Calculated properties

Sc2OS in No. 166 / DFT (PBEsol) / formation energy -2.44 eV/atom
AlNbO4 in F-43m, on the lattice of AlVO4 / hybrid DFT (HSE06) / theoretical direct gap Eg,dir 6.688 eV
Ir5Cd in No. 123, cell parameters taken from Pt5Cd / DFT-LDA / average DOS within approximately ±0.2 eV of the Fermi level 1.030 states/eV per atom
VPb2I6 in No. 12 / DFT-LDA / formation energy -0.88 eV/atom
HfSn3S4Se4 in No. 156 / rVV10 (remark: without LO-TO splitting) / maximum zone-center phonon frequency (no LO-TO splitting) 310 cm^-1
FeIrRh3 in No. 8 / DFT (r2SCAN) (remark: not the ground state) / magnetic moment 0.80 μB per atom
Mg2Sc2Cu3Zn in P-4m2 / PET-OMat-S (machine-learned potential) / lowest zone-center optical phonon frequency (negative if imaginary) 51.36 cm^-1
ε-Cu3Sn in No. 59, +0.8% isotropic strain within the (001) plane / r²SCAN+SOC / average DOS within approximately ±0.2 eV of the Fermi level 0.256 states/eV per atom / strain energy per atom 0.832 meV atom⁻¹ / average in-plane normal stress (+ tensile, − compressive) 1.204 GPa
NiAs-type baria / rigid-ion Morse (force field) / lowest zone-center optical phonon frequency (negative if imaginary) 85.07 cm^-1
NaBiSTe in No. 160 / DFT (r2SCAN) / volume 28.3 Å³/atom
ditantalum pentoxide (Ta2O5) in No. 12, +2% isotropic strain within the (100) plane / hybrid DFT (HSE06) / theoretical energy band gap 4.15 eV [observed: unstrained Ta2O5 (phase not stated): band gap = 4.2 eV (300 K)]
AgAuCdSiS4 in No. 82 / hybrid DFT (HSE06) (remark: without LO-TO splitting) / maximum zone-center phonon frequency (no LO-TO splitting) 504 cm^-1
KAg2PSe4 in No. 121 / DFT (PBEsol) (remark: doubtful) / one-third of the trace of the high-frequency dielectric tensor 7.975 / direction-averaged n(0) 2.824
LiInS2 in Pmn21 / PET-OMAD-S (machine-learned potential) / formation energy -0.87 eV/atom
Sr2PdPtSn6 in Amm2 / DFT (PBEsol) / bulk modulus K 68 GPa
WTiMo2Te8 in No. 25, at a pressure of 0.5 GPa / HSE03+SOC / theoretical energy band gap 0.00 eV